Relaxed structures from a DFT study of these cases:
- C on O's site with added H near the interface of amorphous HfO2 on amorphous InGaZnO4
- C on O's site near the interface of amorphous HfO2 on amorphous InGaZnO4

They can include metastable forms and reference structures, such as a clean host or a free molecule. Learned potentials proposed many of the starting structures, and made any amorphous part.

A periodic cell (CGa20HHf40In20O159Zn20, charge +7), relaxed in HSE06:
261
Lattice="11 0 0 0 11 0 0 0 26.3517" pbc="T T T"
O 7.724 0.969 0.016
O 5.771 8.484 0.004
In 1.553 9.346 0.097
O 5.005 0.128 0.429
O 3.187 8.179 0.606
In 9.397 2.11 0.735
Ga 0.801 4.362 0.654
O 10.204 5.636 0.697
Zn 5.067 2.051 0.902
O 10.864 8.058 1.072
O 7.081 5.448 1.298
Zn 6.849 7.492 1.383
O 7.556 9.659 1.441
O 4.084 4.964 1.678
In 4.671 9.552 1.698
In 9.613 9.742 1.698
O 0.686 10.336 1.74
In 1.861 1.026 1.873
O 1.541 5.494 1.92
Zn 7.143 0.576 1.965
O 0.834 2.896 1.999
Ga 8.806 5.458 1.956
O 3.595 2.086 2.254
Zn 5.786 4.378 2.27
In 3.315 6.772 2.312
O 6.385 2.449 2.366
Ga 0.336 6.822 2.367
O 9.173 0.835 2.475
O 9.165 3.692 2.483
O 8.487 7.23 2.497
Zn 2.838 3.843 2.634
O 5.174 7.763 2.657
O 3.098 10.34 2.887
O 1.686 7.823 3.143
O 5.817 10.774 3.3
Ga 1.373 9.601 3.491
Zn 4.282 0.864 3.599
Zn 7.804 2.842 3.567
In 0.018 3.88 3.703
O 10.365 5.921 3.695
O 10.273 9.361 3.817
O 6.1 5.165 3.993
O 1.128 0.49 4.098
In 10.085 0.514 4.438
In 9.142 7.676 4.401
O 2.003 3.834 4.456
In 5.698 7.109 4.565
Ga 6.757 10.21 4.71
O 3.608 6.627 4.797
O 7.204 8.474 4.891
H 3.003 2.272 4.971
O 10.13 2.646 5.127
O 8.193 0.266 5.189
O 3.559 1.53 5.311
O 7.355 3.103 5.436
Ga 6.119 4.421 5.629
O 1.706 9.137 5.556
In 2.69 5.013 5.948
In 1.904 0.251 6.047
Ga 2.906 7.853 6.021
Ga 8.941 3.17 6.38
O 6.732 6.043 6.383
O 9.595 7.436 6.447
O 5.982 10.888 6.362
O 4.516 4.139 6.45
O 10.881 10.893 6.539
O 4.654 8.204 6.694
Zn 10.963 8.843 6.726
Ga 7.707 0.365 6.959
Zn 4.092 2.353 7.062
O 2.079 6.641 7.145
O 2.03 2.117 7.275
Ga 8.373 6.351 7.325
Ga 4.859 9.877 7.433
O 8.832 4.56 7.61
O 3.141 10.492 7.617
O 8.54 1.865 7.672
O 1.469 4.187 7.738
Zn 5.454 6.709 7.744
C 1.199 2.944 7.774
O 8.599 10.214 8.064
O 0.105 2.515 8.28
In 10.357 0.333 8.473
O 7.381 7.104 8.719
O 0.514 9.317 8.718
O 4.871 2.421 8.774
Zn 1.432 6.006 8.879
O 5.8 10.103 8.974
O 4.847 5.764 9.227
Ga 2.293 9.892 9.207
In 8.263 3.265 9.28
In 7.6 9.032 9.393
Zn 5.839 0.974 9.627
Ga 5.02 4.022 9.661
O 10.613 6.611 9.745
O 3.49 8.653 9.87
O 1.954 0.413 10.11
Ga 10.796 8.395 10.211
O 6.805 4.316 10.294
O 10.265 0.92 10.441
O 7.458 1.631 10.353
Zn 0.11 2.661 10.373
O 1.853 3.183 10.654
O 9.613 3.825 10.727
O 2.209 5.968 10.664
In 6.409 6.41 10.685
O 9.185 9.171 10.779
Ga 4.812 9.569 10.898
Ga 9.816 5.622 11.111
O 6.378 8.535 11.059
O 4.875 0.368 11.181
In 3.304 1.725 11.154
O 4.614 3.416 11.393
Ga 2.887 7.529 11.432
O 1.215 8.582 11.371
In 8.641 0.503 11.639
O 8.304 6.441 11.714
Zn 0.892 0.326 11.76
Ga 1.754 4.597 11.806
Zn 6.616 3.097 11.98
O 4.596 6.447 11.963
O 3.849 8.951 12.448
O 0.063 5.034 12.496
In 8.436 8.529 12.758
O 10.702 10.22 12.778
O 2.521 0.817 12.875
Ga 4.344 4.845 12.869
O 8.023 2.13 12.992
O 0.251 1.966 13.236
O 2.732 3.921 13.234
Ga 0.754 8.714 13.196
O 7.843 10.536 13.239
Zn 5.256 7.884 13.338
In 9.725 3.247 13.412
O 6.082 4.399 13.434
O 1.847 6.991 13.408
O 10.221 7.727 13.643
Zn 7.44 5.838 13.926
O 7.006 7.651 13.857
Zn 3.402 10.252 13.935
O 9.208 5.024 14.238
Zn 10.537 0.293 14.279
Hf 0.02 6.083 14.368
Hf 2.173 2.077 14.508
O 4.255 5.841 14.666
O 1.755 9.172 14.727
Hf 7.611 1.001 14.834
O 4.505 8.677 15.082
Hf 2.935 7.322 15.156
O 3.505 0.649 15.282
O 6.136 2.463 15.397
O 9.018 2.704 15.515
Hf 5.358 4.349 15.546
O 9.209 0.249 15.648
O 0.908 0.617 15.616
O 0.934 3.095 15.778
O 3.558 3.145 15.814
O 1.551 5.948 15.777
O 6.165 10.957 15.815
O 7.032 5.424 15.957
O 10.153 6.11 16.25
Hf 8.927 4.554 16.424
Hf 4.839 1.448 16.583
O 7.562 8.267 16.555
Hf 5.827 9.08 16.578
Hf 1.162 9.915 16.716
Hf 10.453 1.713 16.882
O 2.395 8.023 17.037
O 10.794 8.426 16.951
Hf 2.076 3.464 17.42
O 5.243 4.367 17.523
Hf 0.723 6.721 17.537
O 10.403 3.767 17.648
O 5.007 7.475 17.653
Hf 8.96 8.84 17.837
O 10.592 10.755 17.806
O 2.509 10.401 18.044
Hf 6.511 6.125 18.113
O 6.083 1.554 18.188
O 3.593 2.253 18.206
O 8.005 4.628 18.187
O 1.148 1.924 18.287
O 5.088 9.939 18.331
O 9.091 1.784 18.374
O 1.956 5.196 18.485
O 7.894 10.34 18.489
O 7.985 7.341 18.928
Hf 3.493 8.554 18.865
O 10.509 6.165 19.104
Hf 5.432 3.258 19.265
Hf 9.357 3.589 19.446
O 1.536 7.816 19.436
Hf 2.583 0.866 19.532
Hf 9.568 0.274 19.631
Hf 6.248 0.055 19.654
O 5.716 5.48 19.751
O 9.897 8.948 19.808
O 7.206 3.054 20.214
Hf 1.106 5.645 20.335
O 0.564 0.139 20.445
O 4.711 1.332 20.354
O 2.947 9.955 20.438
O 4.108 7.635 20.541
O 0.268 3.905 20.588
Hf 9.16 6.97 20.553
O 4.156 3.829 20.708
O 9.72 1.98 20.761
O 7.928 0.129 20.853
O 8.791 5.026 20.855
Hf 0.744 9.122 20.897
O 2.282 2.003 21.211
O 5.883 9.771 21.332
Hf 4.453 5.771 21.454
O 0.015 7.035 21.589
Hf 0.394 2.121 21.785
O 2.341 5.912 21.893
Hf 7.458 3.912 22.019
O 7.942 7.721 21.975
Hf 4.039 9.268 22.14
Hf 4.101 2.322 22.215
O 6.189 5.426 22.325
Hf 7.786 9.749 22.325
O 9.971 9.621 22.391
O 1.96 8.647 22.452
O 3.98 0.248 22.747
O 6.106 2.56 22.898
O 3.929 4.272 23.076
O 4.812 7.483 23.089
O 8.73 2.763 23.192
O 0.641 0.754 23.385
O 0.421 3.313 23.45
O 8.311 5.272 23.448
Hf 1.36 6.946 23.361
Hf 6.975 6.822 23.62
O 8.392 0.096 23.898
O 6.954 8.869 23.991
O 3.222 2.146 24.242
Hf 10.311 10.423 24.225
Hf 9.737 4.176 24.299
O 10.795 6.043 24.367
O 3.63 9.369 24.447
O 6.003 0.307 24.518
Hf 7.291 1.88 24.456
Hf 4.027 0.299 24.802
O 2.746 6.327 24.761
O 0.49 8.619 24.771
Hf 1.169 2.017 24.963
Hf 3.873 4.295 24.978
O 5.441 5.861 25.078
Hf 4.291 7.607 25.146
O 8.078 6.848 25.423
O 8.244 3.429 25.605
O 5.447 3.127 25.687
Hf 9.938 7.313 25.723
O 9.209 9.351 25.745
Hf 7.163 9.986 25.708
O 10.659 0.798 25.786
O 10.728 3.288 25.927
O 2.18 3.703 25.944
Zn 6.83 4.726 25.912
O 2.272 0.418 26.07

A periodic cell (CGa20HHf40In20O159Zn20, charge +7), relaxed in HSE06:
261
Lattice="11 0 0 0 11 0 0 0 26.3517" pbc="T T T"
O 7.711 0.957 0.011
O 5.776 8.481 0.022
In 1.556 9.351 0.104
O 5.021 0.122 0.42
Ga 0.772 4.394 0.639
O 3.193 8.188 0.6
In 9.373 2.096 0.71
O 10.209 5.639 0.687
Zn 5.081 2.036 0.908
O 10.858 8.053 1.078
O 7.051 5.474 1.276
Zn 6.843 7.519 1.432
O 7.571 9.65 1.452
O 4.107 5.008 1.588
In 4.666 9.578 1.718
In 9.62 9.752 1.706
O 0.672 10.344 1.734
In 1.88 1.012 1.898
O 1.535 5.484 1.95
Ga 8.773 5.459 1.896
Zn 7.126 0.568 1.959
O 0.893 2.932 2.033
O 3.618 2.082 2.273
O 6.418 2.488 2.318
Zn 5.783 4.389 2.278
In 3.329 6.784 2.302
Zn 2.837 3.835 2.416
Ga 0.343 6.842 2.39
O 9.151 0.889 2.498
O 9.167 3.721 2.451
O 8.505 7.199 2.512
O 5.16 7.791 2.691
O 3.087 10.354 2.872
O 1.711 7.842 3.115
O 5.818 10.81 3.301
Zn 7.85 2.763 3.53
Ga 1.379 9.609 3.504
Zn 4.249 0.888 3.71
In 10.965 3.919 3.657
O 10.434 5.953 3.76
O 10.279 9.367 3.814
O 6.007 5.209 3.988
O 1.137 0.52 4.076
In 9.145 7.681 4.415
In 10.12 0.523 4.458
O 2.045 3.857 4.499
In 5.667 7.151 4.614
H 2.255 2.941 4.748
Ga 6.771 10.239 4.706
O 3.565 6.599 4.834
O 7.216 8.496 4.852
O 10.194 2.681 5.128
O 8.226 0.289 5.184
O 7.42 3.153 5.376
O 3.697 1.246 5.462
O 1.696 9.135 5.527
Ga 6.158 4.438 5.599
In 1.987 0.26 6.04
Ga 2.899 7.874 6.036
In 2.793 5.028 6.1
Ga 8.974 3.188 6.369
O 6.768 6.058 6.364
O 6.072 10.839 6.399
O 4.592 4.109 6.48
O 9.606 7.458 6.457
O 10.939 10.912 6.545
O 4.69 8.199 6.643
Zn 10.98 8.864 6.731
Ga 7.779 0.345 6.971
Zn 4.216 2.245 6.956
O 2.023 2.196 7.197
O 2.114 6.683 7.211
Ga 8.398 6.356 7.33
Ga 4.869 9.88 7.417
O 8.854 4.568 7.61
O 3.122 10.361 7.649
O 8.558 1.883 7.651
O 1.437 4.237 7.727
Zn 5.492 6.72 7.742
C 1.201 2.975 7.751
O 8.665 10.22 8.098
O 0.129 2.526 8.293
In 10.447 0.325 8.495
O 4.853 2.396 8.745
O 7.388 7.108 8.715
O 0.512 9.291 8.734
Zn 1.413 6.025 8.913
O 5.798 10.075 8.98
O 4.848 5.752 9.199
Ga 2.3 9.834 9.243
In 8.267 3.251 9.269
In 7.608 9.038 9.393
Zn 5.828 0.959 9.609
Ga 5.019 4.001 9.618
O 10.598 6.606 9.765
O 3.503 8.608 9.914
O 1.935 0.388 10.094
Ga 10.785 8.39 10.229
O 7.448 1.62 10.343
O 6.801 4.305 10.266
Zn 0.104 2.675 10.37
O 10.266 0.93 10.451
O 1.851 3.171 10.657
O 9.597 3.817 10.736
O 2.206 5.957 10.684
In 6.4 6.397 10.674
O 9.179 9.165 10.797
Ga 4.824 9.548 10.912
In 3.301 1.708 11.127
Ga 9.803 5.612 11.125
O 6.395 8.522 11.068
O 4.87 0.352 11.171
O 4.612 3.408 11.364
O 1.216 8.58 11.375
Ga 2.888 7.513 11.462
In 8.635 0.495 11.632
O 8.285 6.418 11.729
Zn 0.887 0.337 11.762
Ga 1.754 4.58 11.813
Zn 6.613 3.081 11.954
O 4.603 6.435 11.961
O 0.062 5.021 12.5
O 3.863 8.941 12.474
Ga 4.35 4.824 12.848
In 8.418 8.524 12.761
O 10.702 10.223 12.779
O 2.525 0.815 12.866
O 8.021 2.124 12.985
O 0.256 1.965 13.242
O 2.74 3.909 13.235
Ga 0.749 8.717 13.197
O 7.836 10.534 13.239
In 9.723 3.239 13.407
O 6.082 4.381 13.423
O 1.85 6.989 13.405
Zn 5.256 7.859 13.361
O 10.217 7.721 13.631
Zn 7.442 5.823 13.9
O 7.007 7.64 13.879
Zn 3.405 10.25 13.933
O 9.209 5.018 14.236
Zn 10.537 0.291 14.281
Hf 0.017 6.08 14.365
Hf 2.176 2.074 14.502
O 4.259 5.844 14.657
O 1.752 9.167 14.729
Hf 7.61 0.998 14.831
O 4.503 8.672 15.101
Hf 2.934 7.32 15.156
O 3.507 0.647 15.278
O 6.136 2.46 15.396
O 9.018 2.7 15.512
Hf 5.357 4.349 15.537
O 9.206 0.246 15.648
O 0.909 0.612 15.617
O 0.937 3.089 15.776
O 3.56 3.142 15.813
O 1.55 5.945 15.774
O 6.166 10.955 15.818
O 7.031 5.418 15.949
O 10.151 6.108 16.246
Hf 8.924 4.552 16.416
Hf 4.839 1.448 16.58
O 7.553 8.248 16.574
Hf 5.826 9.081 16.587
Hf 1.16 9.911 16.717
Hf 10.453 1.711 16.879
O 2.39 8.018 17.04
O 10.789 8.423 16.954
Hf 2.076 3.462 17.416
O 5.242 4.371 17.518
Hf 0.72 6.717 17.534
O 10.403 3.767 17.643
O 5.003 7.478 17.665
Hf 8.957 8.835 17.844
O 10.591 10.755 17.808
O 2.506 10.399 18.046
Hf 6.513 6.128 18.106
O 6.082 1.557 18.188
O 3.593 2.253 18.205
O 8.006 4.629 18.183
O 1.147 1.925 18.289
O 5.084 9.944 18.338
O 9.091 1.785 18.372
O 1.955 5.194 18.483
O 7.892 10.339 18.489
O 7.985 7.338 18.938
Hf 3.49 8.555 18.865
O 10.509 6.162 19.105
Hf 5.428 3.264 19.26
Hf 9.36 3.591 19.439
O 1.535 7.813 19.44
Hf 2.581 0.867 19.531
Hf 9.568 0.276 19.629
Hf 6.246 0.062 19.653
O 5.715 5.482 19.746
O 9.897 8.947 19.81
O 7.202 3.052 20.209
Hf 1.109 5.645 20.333
O 0.56 0.141 20.449
O 4.707 1.335 20.355
O 2.942 9.956 20.441
O 4.108 7.64 20.544
O 0.269 3.907 20.592
Hf 9.162 6.968 20.557
O 4.154 3.833 20.709
O 9.718 1.984 20.759
O 8.79 5.023 20.849
O 7.929 0.127 20.853
Hf 0.745 9.123 20.898
O 2.278 2.006 21.212
O 5.881 9.777 21.336
Hf 4.457 5.776 21.452
O 0.018 7.032 21.593
Hf 0.391 2.125 21.787
O 2.345 5.912 21.893
Hf 7.461 3.909 22.011
O 7.94 7.722 21.975
Hf 4.038 9.269 22.14
Hf 4.095 2.329 22.213
O 6.193 5.422 22.322
Hf 7.78 9.747 22.324
O 9.971 9.618 22.393
O 1.959 8.649 22.456
O 3.972 0.255 22.748
O 6.106 2.558 22.896
O 3.93 4.274 23.08
O 4.81 7.483 23.085
O 8.732 2.761 23.191
O 0.641 0.757 23.392
O 8.322 5.272 23.432
Hf 1.368 6.944 23.358
O 0.418 3.314 23.46
Hf 6.979 6.815 23.62
O 8.391 0.095 23.891
O 6.946 8.864 23.994
O 3.212 2.154 24.248
Hf 10.31 10.422 24.221
Hf 9.733 4.179 24.299
Hf 7.288 1.87 24.442
O 10.808 6.04 24.372
O 3.638 9.373 24.446
O 6.002 0.3 24.506
Hf 4.026 0.304 24.799
O 2.753 6.33 24.766
O 0.493 8.627 24.774
Hf 1.167 2.016 24.97
Hf 3.868 4.306 24.982
O 5.448 5.863 25.061
Hf 4.301 7.613 25.149
O 8.098 6.845 25.407
O 8.234 3.427 25.601
O 5.431 3.123 25.686
Hf 9.947 7.327 25.714
O 9.207 9.355 25.741
Hf 7.156 9.976 25.707
O 10.652 0.798 25.787
O 10.721 3.281 25.94
Zn 6.798 4.703 25.912
O 2.174 3.716 25.967
O 2.275 0.425 26.078

A periodic cell (CGa20HHf40In20O159Zn20, charge +5), relaxed in HSE06:
261
Lattice="11 0 0 0 11 0 0 0 26.3517" pbc="T T T"
O 7.832 1.147 0.056
O 5.935 8.492 0.151
In 1.645 9.453 0.158
O 5.166 0.125 0.443
Ga 0.789 4.452 0.57
O 3.339 8.326 0.587
O 10.276 5.728 0.741
In 9.572 2.162 0.816
Zn 5.145 2.06 0.964
O 0.07 8.087 1.089
O 4.248 5.03 1.386
O 7.626 9.83 1.521
O 7.19 5.673 1.567
Zn 6.887 7.71 1.719
O 0.722 2.868 1.825
O 1.652 5.533 1.841
In 4.722 9.675 1.83
In 9.665 9.668 1.795
O 0.7 10.395 1.799
In 1.896 1.096 1.949
Zn 7.185 0.691 2.003
Ga 8.972 5.622 2.089
In 3.425 6.816 2.105
O 3.662 2.137 2.282
Zn 5.88 4.456 2.333
O 6.461 2.581 2.369
O 9.227 3.795 2.449
Ga 0.496 6.872 2.419
O 8.716 7.519 2.44
Zn 3.014 3.95 2.457
O 9.154 1.03 2.645
O 5.123 7.835 2.862
O 3.124 10.46 2.936
O 1.86 7.868 3.153
O 5.825 10.93 3.34
Zn 8.017 2.687 3.521
Ga 1.442 9.671 3.547
In 0.076 3.876 3.6
O 10.373 5.971 3.627
Zn 4.258 1.023 3.84
O 10.314 9.427 3.884
O 1.15 0.594 4.114
O 2.051 3.915 4.149
O 5.526 5.117 4.1
In 9.128 7.774 4.474
In 10.118 0.548 4.564
O 7.17 8.51 4.746
Ga 6.794 10.275 4.722
In 5.548 7.136 4.846
O 10.289 2.724 5.11
O 3.431 6.432 5.111
O 8.179 0.396 5.28
O 7.574 3.21 5.343
O 1.709 9.229 5.476
O 3.76 1.426 5.644
Ga 6.287 4.451 5.597
In 2.951 4.508 5.8
Ga 2.74 7.841 5.982
In 1.986 0.469 6.065
O 7.006 6.096 6.082
O 5.97 10.769 6.311
Ga 9.127 3.279 6.362
O 9.648 7.516 6.476
O 10.983 10.919 6.561
O 4.787 4.096 6.66
O 4.525 8.23 6.673
Zn 0.11 8.845 6.754
Ga 7.524 0.711 7.011
O 1.711 2.495 7.078
Zn 4.62 2.185 7.179
Ga 8.363 6.408 7.302
Ga 4.757 9.943 7.345
O 1.517 4.561 7.601
O 8.812 4.615 7.619
O 2.037 7.405 7.645
O 9.065 1.949 7.67
O 3.027 10.488 7.701
C 1.177 3.319 7.84
H 4.804 5.082 7.848
O 6.463 1.978 7.868
O 8.346 10.417 8.098
In 10.2 0.241 8.412
Zn 3.892 7.281 8.394
O 4.596 5.543 8.722
O 7.513 7.073 8.797
O 0.376 9.384 8.77
Zn 1.269 6.112 8.861
O 5.606 10.068 8.975
In 7.901 3.195 9.053
O 4.16 2.434 9.232
Ga 2.202 9.743 9.191
In 7.483 9.059 9.3
Zn 5.727 1.044 9.526
O 10.512 6.684 9.546
Zn 0.137 2.842 9.552
Ga 4.589 4.081 9.881
O 3.509 8.516 9.865
O 6.432 4.298 10.244
Ga 10.732 8.398 10.226
O 10.226 1.008 10.325
O 1.996 0.089 10.359
O 9.526 3.734 10.387
O 7.308 1.725 10.483
O 2.347 5.847 10.508
In 6.584 6.422 10.614
Ga 9.791 5.555 10.785
O 9.123 9.17 10.758
O 1.506 2.81 10.885
Ga 4.812 9.595 10.872
O 6.36 8.534 10.995
In 3.236 1.574 11.119
O 4.928 0.387 11.189
O 1.245 8.371 11.287
In 8.562 0.455 11.52
Ga 2.933 7.4 11.5
Zn 0.644 0.384 11.65
O 3.87 3.828 11.613
Ga 1.873 4.431 11.639
O 8.336 6.15 11.655
O 4.748 6.521 11.775
Zn 6.842 3.023 11.945
O 0.079 5.051 12.013
O 3.922 8.966 12.464
In 9.992 3.194 12.574
Ga 4.587 5.042 12.829
O 10.764 9.957 12.755
In 8.769 8.592 12.889
O 8.261 2.083 12.953
O 2.854 0.921 13.146
Ga 0.897 8.497 13.145
O 0.187 1.656 13.155
O 6.234 4.318 13.209
O 7.934 10.509 13.209
O 2.136 6.846 13.289
Zn 5.52 8.062 13.255
O 10.443 7.395 13.448
O 1.779 4.047 13.493
Zn 7.802 5.702 13.649
O 7.257 7.543 13.68
O 9.532 4.599 14.02
Zn 3.406 10.239 14.032
Hf 0.332 5.665 14.127
Zn 10.677 0.057 14.257
Hf 1.929 2.229 14.363
O 4.245 5.495 14.575
O 1.835 8.929 14.719
Hf 7.744 0.979 14.826
O 4.764 8.2 15.092
O 6.016 2.266 15.179
Hf 3.039 7.186 15.216
Hf 5.577 4.2 15.444
O 9.339 0.062 15.581
O 1.056 0.403 15.613
O 7.269 5.206 15.568
O 3.406 2.77 15.706
O 8.874 2.494 15.755
O 0.671 2.891 15.779
O 1.709 5.694 15.755
O 10.264 6.07 15.861
O 3.882 10.625 15.877
O 6.464 10.869 15.893
Hf 9.081 4.455 16.198
Hf 4.795 1.246 16.519
Hf 5.741 9.109 16.663
Hf 10.444 1.456 16.771
Hf 1.198 9.71 16.784
O 7.428 8.107 16.934
O 2.349 7.883 17.053
O 10.737 8.264 17.15
Hf 1.942 3.448 17.357
O 5.402 4.416 17.375
Hf 0.586 6.423 17.41
O 10.83 4.256 17.552
O 4.975 7.468 17.799
O 10.575 10.668 17.862
O 8.236 4.764 17.965
O 5.971 1.565 18.085
Hf 8.973 8.803 18.13
O 3.525 2.326 18.194
Hf 6.67 6.217 18.166
O 2.373 10.299 18.214
O 1.079 1.933 18.298
O 9.35 2.015 18.352
O 2.071 5.208 18.482
O 5.125 9.984 18.467
O 7.987 10.458 18.622
Hf 3.532 8.549 18.959
Hf 5.239 3.29 19.156
O 8.061 7.279 19.213
Hf 9.798 3.861 19.298
O 10.57 6.125 19.26
Hf 2.572 0.884 19.575
O 1.645 7.827 19.629
Hf 6.308 0.285 19.735
Hf 9.614 0.46 19.657
O 5.804 5.412 19.738
O 9.957 8.905 19.968
O 6.839 2.644 20.195
O 4.556 1.342 20.314
Hf 1.353 5.813 20.342
O 0.51 0.216 20.532
O 8.627 4.877 20.538
O 2.962 10.001 20.547
O 0.448 4.046 20.623
O 4.236 7.677 20.623
O 9.706 2.256 20.746
O 4.114 3.914 20.731
Hf 9.239 6.799 20.873
O 8.053 0.255 20.957
Hf 0.764 9.165 20.996
O 2.257 2.044 21.242
O 5.946 9.968 21.413
Hf 4.621 5.795 21.533
O 0.153 7.049 21.713
Hf 0.387 2.253 21.815
Hf 7.497 3.677 21.754
O 7.892 7.899 21.911
O 2.519 5.985 21.969
Hf 4.087 2.394 22.227
Hf 4.124 9.342 22.175
O 6.409 5.297 22.35
Hf 7.825 9.88 22.411
O 10.005 9.628 22.529
O 2.046 8.72 22.553
O 4.005 0.334 22.776
O 8.858 5.684 22.85
O 6.103 2.525 22.855
O 5.014 7.464 23.073
O 8.674 2.913 23.203
O 4.077 4.343 23.158
O 0.591 0.871 23.413
O 0.384 3.444 23.447
Hf 1.54 6.998 23.434
Hf 7.178 6.831 23.495
O 8.448 0.161 24.01
O 7.05 8.845 24.114
O 3.179 2.205 24.206
Hf 9.688 4.424 24.218
Hf 10.346 10.493 24.313
O 3.873 9.437 24.415
O 6.081 0.372 24.533
Hf 7.225 2.085 24.546
O 0.036 6.097 24.512
Hf 4.099 0.407 24.811
O 2.954 6.45 24.833
O 0.573 8.713 24.846
Hf 1.173 2.13 24.958
Hf 4.005 4.368 25.073
O 5.593 5.89 25.114
Hf 4.543 7.694 25.15
O 8.347 6.567 25.213
O 8.162 3.735 25.478
O 5.444 2.983 25.628
O 10.672 3.407 25.839
Hf 10.097 7.38 25.761
O 9.236 9.334 25.838
Hf 7.203 10.102 25.771
O 10.77 0.854 25.872
O 2.208 3.805 25.913
O 2.377 0.479 26.105
Zn 7.074 5.155 26.088
